First-principles data

| Formula | Space group | Theory | Density of states N(E) averaged over approximately EF ± 0.2 eV [states/eV per atom] | Mean magnitude of the group velocity on the Fermi surface [10⁵ m/s] |
|---|---|---|---|---|
| BaPdAg2 | R-3m | HSE06 | 0.381 | 6.984 |